Calculated properties

According to r2SCAN, monoclinic In<sub>5</sub>AlP<sub>6</sub> (Pm, No. 6) (under biaxial strain of +1.5% in the (010) plane) has a volume of 25.3 Å^3/atom.
At the r2SCAN+rVV10 level, rhombohedral GaBiS (R-3m, No. 166) shows an E<sub>f</sub> of -0.31 eV/atom.
According to HSE06, tetragonal ordered CaYO<sub>2</sub>I<sub>0.5</sub>Br<sub>0.5</sub> (P4mm, No. 99) has a calculated direct gap E<sub>g</sub>,dir of 4.056 eV.
According to rev-vdW-DF2, tetragonal Ca<sub>2</sub>Ag<sub>2</sub>STeF<sub>2</sub> (P4mm, No. 99) has an E<sub>f</sub> of -2.04 eV/atom.
According to r2SCAN, trigonal ScGaSi<sub>2</sub> (P-3m1, No. 164) has a volume of 17.7 Å^3/atom.
At the HSE06 level, Ta5CN4 (R-3m) (at 3 GPa) shows an average DOS within approximately ±0.2 eV of the Fermi level of 0.318 states/eV per atom.
According to PET-MAD-S 1.6+D3(BJ) (machine-learned potential), cubic KBaAs (F-43m, No. 216) has a Voigt–Reuss–Hill shear modulus of 10.91 GPa, a Hill-averaged Young's modulus of 28.47 GPa, an elastic stiffness constant C<sub>11</sub> of 46.33 GPa, an elastic stiffness constant C<sub>12</sub> of 13.17 GPa, an elastic stiffness constant C<sub>44</sub> of 8.20 GPa and a Poisson's ratio (Voigt–Reuss–Hill average) of 0.304.
At the MACE-MPA-0 (machine-learned potential) level, Ti4InPbN2 (P-6m2) (-3.6% biaxial strain in the (0001) plane, other dimensions held) shows a strain energy of 42.79 meV atom⁻¹ and an average in-plane stress (tensile positive) of -13.72 GPa.
According to HSE06, Sr3Al3Si2SbO14 (P321) (-1.5% biaxial strain in the (0001) plane) has a unit-cell parameter a of 8.103 Å, a lattice parameter c of 5.074 Å, a crystal density of 4.292 g/cm³, an average nearest-neighbor distance ⟨d<sub>NN</sub>⟩ of 1.807 Å, a shortest Sb nearest-neighbour distance of 1.972 Å and a longest center-to-vertex distance in the Sb coordination polyhedron of 1.972 Å.
At the PBEsol level, orthorhombic ordered ZnS<sub>0.2</sub>Te<sub>0.8</sub> (Imm2, No. 44) (remark: without LO-TO splitting) shows an ω<sub>max</sub>(Γ) of 296 cm^-1.
According to MN15, monoclinic Bi<sub>2</sub>Ge<sub>2</sub>S<sub>7</sub> (C2/m, No. 12) has a calculated direct gap E<sub>g</sub>,dir of 3.101 eV and a median optical transition energy of 6.334 eV.
At the PBEsol level, hexagonal SrAl<sub>2</sub>HfO<sub>6</sub> (P-6m2, No. 187) shows an average DOS within approximately ±0.2 eV of the Fermi level of 0.131 states/eV per atom.
According to EAM (force field), tetragonal Ti<sub>5</sub>Mo<sub>3</sub> (P4/mmm, No. 123) (-1.5% uniaxial deformation along [001]) has a volume of 16.6 Å^3/atom.
According to PET-OMAD-S (machine-learned potential), monoclinic Ge<sub>3</sub>Sn<sub>3</sub>Se<sub>4</sub>Te<sub>2</sub> (C2/m, No. 12) has an E<sub>f</sub> of -0.23 eV/atom.
At the PBEsol+DMFT level, ZrNiGe (Pnma) (+3% uniaxial strain along [100], other dimensions held) shows a calculated band gap E<sub>g</sub> of 0.00 eV.
According to r2SCAN, rhombohedral Mo<sub>3</sub>Co<sub>3</sub>Cu (R3m, No. 160) (at 8 gigapascals) has a net magnetic moment μ of 0.60 μ_B/atom.
According to r2SCAN, tetragonal cobalt thiogallate (I-4, No. 82) (parallel (FM) spin order) has a volume of 20.6 Å^3/atom.
At the optPBE-vdW level, tetragonal BeZnGe<sub>2</sub>As<sub>4</sub> (I-42m, No. 121) shows an E<sub>f</sub> of -0.16 eV/atom.
According to r2SCAN, Cr2Pd3Pt5 (Pm) (no spin) has an average DOS within approximately ±0.2 eV of the Fermi level of 1.107 states/eV per atom and an energy relative to the FM-initialized state of 862.3 meV per Cr atom.
According to r2SCAN, FeCoAl (I4mm) (remark: doubtful) has an E<sub>f</sub> of -0.28 eV/atom.
According to HSE06, LiNi2 (Pnma) (on the lattice of MgNi2) has a net magnetic moment μ of 0.46 μ_B/atom.
At the PBEsol level, Cu3Au-type Pt<sub>3</sub>Sn (-1% uniaxial deformation along [111]) shows an average DOS within approximately ±0.2 eV of the Fermi level of 0.307 states/eV per atom, a Fermi-surface average of v<sub>F</sub> of 3.067 10⁵ m/s, a strain energy of 1.021 meV atom⁻¹ and a uniaxial stress (tension positive) of -2.102 GPa.
At the PBEsol level, tetragonal BaCrS<sub>2</sub> (P4/nmm, No. 129) (under biaxial strain of +1.5% in the (001) plane) shows an average DOS within approximately ±0.2 eV of the Fermi level of 0.144 states/eV per atom, a spin polarisation in the vicinity of the Fermi level of 69.92 %, a largest single-site spin moment (m<sub>max</sub>) of 3.377 μ_B, a MAE (positive for easy axis) of 0.055 meV atom⁻¹, a K<sub>MCA</sub> (> 0 for an easy axis) of 0.373 MJ/m³ and an orbital moment of the most magnetic element of -0.022 μ_B.
At the PBEsol level, orthorhombic BaNa<sub>2</sub>GeSSe<sub>3</sub> (Cmm2, No. 35) shows an average electron effective mass of 0.45 mₑ.